Simulation summary

TbZrSb (I4/mmm), (101) surface, ending in Sb over Zr; r²SCAN+rVV10; workfunction: 4.26 eV
SrZn2AlGe (Imm2), (011)-oriented surface, outermost layer Zn, subsurface Zn and Ge; r2SCAN meta-GGA; workfunction: 4.20 eV
B2 ScMg, (111)-oriented surface, outermost layer Mg, subsurface Sc; r2SCAN meta-GGA; workfunction: 3.51 eV
Sc5SbSe5 (C2/m), (001) surface, ending in Sc over Se; r2SCAN meta-GGA; workfunction: 2.72 eV
Ca2Rh4ZnGa3 (P-4m2), (101)-oriented surface, outermost layer a half-occupied layer of Ca, subsurface RhZn; r2SCAN meta-GGA; workfunction: 3.40 eV
LaNiCuSi2 (P4/nmm), (001) surface, ending in Ni over 2 Si; r2SCAN meta-GGA; workfunction: 4.62 eV
SrNiGe2 (Cmcm), (001)-oriented surface, outermost layer SrNiGe2, subsurface SrNiGe2; r2SCAN meta-GGA; workfunction: 3.65 eV
Rh2CoSb (I4/mmm), (001) surface, ending in half a plane of CoSb over 2 Rh; r2SCAN meta-GGA; workfunction: 4.40 eV